DFT results

According to r²SCAN on HSE06 geometries, the vacancy–scandium complex (V_N–Sc_Ga) in wurtzite gallium(III) nitride in P6_3mc, hexagonal (charge -1, spin 1, about Cs symmetry, nucleus: Ga with 4 N at 1.92 to 1.95 Å, 5.42 Å from the atom with the most spin, mean of 2 alike) (remark: the ground state is unsure; the isotropic part lacks core polarization; in a test radical the isotropic part was over 25% off the all-electron value) has an A_iso(⁶⁹Ga) of 41.4 MHz and an axial hyperfine coupling constant b of ⁶⁹Ga (with A∥ = a + 2b) of 2.10 MHz.